{"formula": "InAl₂N₃", "sg": "Cmc2₁, orthorhombic", "xc": "HSE06", "V/N [Å³ per atom]": 12}
{"formula": "Ce3Fe2Ni7", "sg": "R-3m", "xc": "r²SCAN", "V/N [Å³ per atom]": 15}
{"formula": "Na₂NiH₅", "sg": "P4/mmm, tetragonal", "xc": "r²SCAN", "V/N [Å³ per atom]": 10}
{"formula": "TbCuSi2", "sg": "Cmcm", "xc": "r²SCAN", "V/N [Å³ per atom]": 17}